Formula, Space group, Case, Method, Remark, Result
C2GeMo, #156, "uniaxially strained by +4.5% along [0001], zero transverse strain", DFT-PBEsol, -, density of states N(E) averaged over approximately E_F ± 0.2 eV 0.442 states/eV per atom; E_strained − E_unstrained 30.06 meV atom⁻¹; axial stress under uniaxial loading (tensile positive) 16.71 GPa
Ti, #191, +0.8% isotropic strain within the (11-20) plane, DFT-PBE, -, density of states N(E) averaged over approximately E_F ± 0.2 eV 1.007 states/eV per atom; E_strained − E_unstrained 1.593 meV atom⁻¹; average of the two in-plane principal stresses (tension taken as positive) 1.757 GPa
GaIn2Sb3, #156, -3% [0001] uniaxial strain, DFT-PBE, -, density of states N(E) averaged over approximately E_F ± 0.2 eV 0.039 states/eV per atom; E_strained − E_unstrained 6.570 meV atom⁻¹; axial stress under uniaxial loading (tensile positive) -2.021 GPa
AlAsSe2Te2, P-6m2, -, PBE+D3(BJ), doubtful, density of states N(E) averaged over approximately E_F ± 0.2 eV 0.591 states/eV per atom